HSE06 gives potassium calcium uranium bromide (KCaUBr6) (P-31c, no. 163) a largest magnitude of the magnetisation integrated over one U-centred atomic sphere of 2.79 μ_B.
HSE06 gives GaMo4Te4S4 (F-43m) a largest magnitude of the magnetisation integrated over one Mo-centred atomic sphere of 0.21 μ_B.
HSE06 predicts that MnB2S4O16 (P21/c) has a largest magnitude of the magnetisation integrated over one Mn-centred atomic sphere of 4.30 μ_B.
HSE06 gives PbRuF5 (C2/c) a largest magnitude of the magnetisation integrated over one Ru-centred atomic sphere of 0.65 μ_B.